{"compound": "Al2LuYO6", "space_group": "P-3m1", "system": "(10-10)-plane biaxial strain: +1.6%", "method": "MACE-MPA-0+D3(BJ) (machine-learned potential)", "strain energy [meV atom⁻¹]": 4.796, "direction-averaged in-plane stress σip (positive for tension) [GPa]": 4.142}
{"compound": "PbSi2N4", "space_group": "Cc", "system": "at the lattice parameters of GeSi2N4", "method": "SCAN", "theoretical E_gap [eV]": 2.06}
{"compound": "SrK4Se2F2", "space_group": "P4/mmm", "method": "PBEsol+D3(BJ)", "theoretical minimum direct band gap [eV]": 1.323}
{"compound": "Mg3SeTe2", "space_group": "Imm2", "system": "-1.5% uniaxial strain along [100]", "method": "HSE06+D3(BJ)", "theoretical E_gap [eV]": 2.93}
{"compound": "MoZrN2", "space_group": "P-6m2", "method": "DFT-LDA", "density of electronic states g(E) within roughly 0.2 eV on either side of the Fermi level [states/eV per atom]": 0.518, "average Fermi velocity [10⁵ m/s]": 2.721}
{"compound": "Sn2GeN4", "space_group": "P21/m", "method": "PET-OMAD-S (machine-learned potential)", "enthalpy of formation [eV atom⁻¹]": 0.10}
{"compound": "AgKO", "space_group": "I4/mmm", "system": "shear strain of +3% between the [110] and [001] directions", "method": "r2SCAN meta-GGA", "theoretical minimum direct band gap [eV]": 2.007}
{"compound": "In2GaAlAs4", "space_group": "P3m1", "method": "PBE+D3(BJ)", "theoretical E_gap [eV]": 0.00}
{"compound": "B4N3P", "space_group": "Cm", "method": "PET-OMat-S (machine-learned potential)", "average volume per atom [Å³ per atom]": 7.4}
{"compound": "Pb3MgO4", "space_group": "I4mm", "system": "(001)-plane biaxial strain: +2.25%", "method": "DFT (PBE)", "effective mass of electrons [m_0]": 0.46}
{"compound": "Ti3SrBa2O9", "space_group": "Cmmm", "system": "-1.2% strain applied along the [010] axis", "method": "rigid-ion Morse (force field)", "strain energy [meV atom⁻¹]": 1.383, "longitudinal stress in uniaxial tension (+) or compression (−) [GPa]": -2.975}
{"compound": "Ga6P5As", "space_group": "P3m1", "method": "r2SCAN meta-GGA", "average volume per atom [Å³ per atom]": 20.7}